Computed values

[DFT (PBEsol)] Pb adatom on Cu(100) (remark: the same calculation in r2SCAN+rVV10 missed its lab check on barriers): hopping diffusion barrier E_hop along the lowest-barrier direction = 0.370 eV
[r2SCAN+rVV10] Os adatom on Ir(111) (remark: this method missed its lab check on barriers; functionals disagree on its spin): hopping diffusion barrier E_hop along the lowest-barrier direction = 0.396 eV
[DFT (PBEsol)] single adatom of Cu on Al(111) with one quarter of its top-layer sites taken by Ni (remark: not checked against measurements; a lower route may have been missed; the adatom is metastable, as it's lower once it enters or rearranges the surface; the clean slab's structure differs between functionals; the added element's arrangement is assumed): hopping diffusion barrier E_hop along the lowest-barrier direction = 1.566 eV, E_d (hopping, second easiest direction) = 1.643 eV, E_a (exchange mechanism, adatom with surface atom) = 1.246 eV